Computed values

- amorphous-phase In$_2$O$_3$, In atom (bonded to 6 O at 2.09 to 2.25 Å), defect-free, quenched sample 3: r2SCAN with semicore states (remark: such values missed their lab check, which had only other elements; a learned potential made the glass; the sign means little, as η is near 1) C_Q(¹¹⁵In) 242 MHz